Calculated properties

## Nb2WMoC4 (space group Cm)
HISS+SOC results
DOS near E_F (about ±0.2 eV): 0.294 states/eV per atom